{"formula": "YIr3", "sg": "R-3m", "case": "(0001) surface", "xc": "r²SCAN", "remark": "on (0001), next to Ir and Y", "E_FS(N2 dissociation, adjacent fragments, r²SCAN) [eV]": -1.09}
{"formula": "tetragonal SnPd8", "sg": "I4/mmm, No. 139", "xc": "r²SCAN", "mass per unit volume [g/cm3]": 11.65, "energy above the convex hull of competing phases [meV atom⁻¹]": 1, "cohesive energy E_c [eV per atom]": 4.25, "D(E_F) [per eV per atom]": 0.98}
{"formula": "tetragonal Ni4NaAs3 (001) surface", "sg": "P4/mmm, No. 123", "case": "no spin", "xc": "r²SCAN", "E_vac − E_F [eV]": 2.9}
{"formula": "tetragonal MgBaPF (102) surface", "sg": "P4/nmm, No. 129", "xc": "r²SCAN", "ionization potential [eV]": 3.8}
{"formula": "Mg6Se5S", "sg": "C2/m", "xc": "r²SCAN", "computed bandgap energy [eV]": 2.5}
{"formula": "Ba3SnO5", "sg": "P4/ncc", "xc": "r²SCAN", "formation enthalpy [eV per atom]": -2.6}
{"formula": "tetragonal Mg7Tm", "sg": "I4/mmm, No. 139", "xc": "r²SCAN", "remark": "4f moments left out", "net spin moment [Bohr magnetons per atom]": 0.0}
{"formula": "PtZr7O16", "sg": "P1", "xc": "r²SCAN", "atomic volume [A^3/atom]": 12}
{"formula": "monoclinic Lu2GeO5", "sg": "C2/c, No. 15", "xc": "HSE", "computed min. direct gap [eV]": 5.55, "computed E_gap with SO coupling [eV]": 5.53}
{"formula": "orthorhombic Ta3N5", "case": "N_i", "xc": "the study of a defect (r2SCAN, against HSE06's band edges)", "defect formation energy (DFE) with E_F at the center of the band gap, under defect-favoring growth conditions [eV]": 3.07, "formation energy of the interstitial with the Fermi level at midgap, referenced to the pure element [eV]": 2.05}
{"formula": "cubic Mo4AlSe8", "sg": "F-43m, No. 216", "xc": "r²SCAN", "mass per unit volume [g/cm3]": 6.43, "energy above the convex hull of competing phases [meV atom⁻¹]": 8, "cohesive energy E_c [eV per atom]": 4.31}
{"formula": "triclinic Hg7NiAs8P8", "sg": "P1, No. 1", "xc": "r2SCAN+rVV10", "atomic volume [A^3/atom]": 25}
{"formula": "orthorhombic Ba4O3H2", "sg": "Cmce, No. 64", "xc": "r²SCAN", "atomic volume [A^3/atom]": 21}
{"formula": "orthorhombic CuC2N3 (110) surface", "sg": "Cmcm, No. 63", "xc": "the study of adsorption in HSE06+D4 (starting from r2SCAN+rVV10's structures)", "energy of adsorption of CO from the D4-corrected HSE06 hybrid functional [eV]": -0.29}
{"formula": "In2SeS2", "sg": "I41md", "xc": "r2SCAN+rVV10", "mass per unit volume [g/cm3]": 4.10, "energy above the convex hull of competing phases [meV atom⁻¹]": 70, "cohesive energy E_c [eV per atom]": 3.50}
{"formula": "Ca(SH)Br", "sg": "P63mc", "xc": "r2SCAN+rVV10", "net spin moment [Bohr magnetons per atom]": 0.0}
{"formula": "tetragonal Au3Co2Hf3", "sg": "P4/mmm, No. 123", "xc": "r²SCAN", "mass per unit volume [g/cm3]": 14.95, "energy above the convex hull of competing phases [meV atom⁻¹]": 123, "cohesive energy E_c [eV per atom]": 5.22, "D(E_F) [per eV per atom]": 0.50}
{"formula": "orthorhombic Zr8Cr8ZnAg7S32", "sg": "Fmm2, No. 42", "xc": "r²SCAN", "modulus of rigidity (G) [GPa]": 26, "tensile modulus [GPa]": 71}
{"formula": "PbSb2O6-type SrSb2O6", "xc": "r²SCAN", "position of the hole polaron level relative to the valence band edge [eV]": 2.09, "self-trapping energy for holes [eV]": 0.81}
{"formula": "rhombohedral HfRa4O6", "sg": "R-3c, No. 167", "xc": "r²SCAN", "atomic volume [A^3/atom]": 20}
{"formula": "W3Al2Si4", "sg": "C2", "case": "(001) surface", "xc": "r²SCAN", "O adsorption energy (r2SCAN) [eV]": -1.46, "C adsorption energy (r2SCAN) [eV]": 1.80, "r2SCAN adsorption energy of C relative to that of O [eV]": 3.26}
{"formula": "monoclinic Ni7Hf2 (001) surface", "sg": "C2/m, No. 12", "case": "no spin", "xc": "r²SCAN", "E_vac − E_F [eV]": 4.9}
{"formula": "orthorhombic PbGaZnSb3 (017) surface", "sg": "Imm2, No. 44", "xc": "r2SCAN+rVV10", "specific surface energy [J/m2]": 0.5}
{"formula": "ScAl2B6", "sg": "P6/mmm", "xc": "r²SCAN", "mass per unit volume [g/cm3]": 3.39, "energy above the convex hull of competing phases [meV atom⁻¹]": 35, "cohesive energy E_c [eV per atom]": 5.72, "D(E_F) [per eV per atom]": 0.16}
{"formula": "CdZn4O5", "sg": "I-4m2", "xc": "a fit to the RPA's screening (on r2SCAN's bands)", "screening parameter [Å⁻¹]": 1.35}
{"formula": "monoclinic CoLa2", "sg": "C2/m, No. 12", "case": "H_i", "xc": "r2SCAN+rVV10", "binding energy of a single interstitial H atom [eV]": 0.84, "relaxation volume of one H interstitial [Å³]": -1.5, "total magnetic moment of the cell with one extra H atom relative to the pristine cell [μB]": 0.00}
{"formula": "BGO (Bi4Ge3O12)", "xc": "r2SCAN+rVV10", "K_0 [GPa]": 64}
{"formula": "monoclinic NbMg31C48", "sg": "Cm, No. 8", "xc": "r2SCANh", "atomic volume [A^3/atom]": 11}
{"formula": "monoclinic TaInO4", "sg": "C2/c, No. 15", "xc": "HSE", "computed bandgap energy [eV]": 4.6}
{"formula": "CaIrO3-type MgGeO3", "case": "Al_i", "xc": "a hydrogen-like model (on r2SCAN's band mass)", "remark": "a hydrogen-like estimate", "donor ionisation energy (E_C − E_D) [eV]": 0.01}
{"formula": "Fe5Ni6Ge", "sg": "P4/mmm", "case": "(112) surface", "xc": "r²SCAN", "specific surface energy [J/m2]": 2.1}
{"formula": "Bi4Sb2Te3", "sg": "P-3m1", "xc": "rev-vdW-DF2", "net spin moment [Bohr magnetons per atom]": 0.0}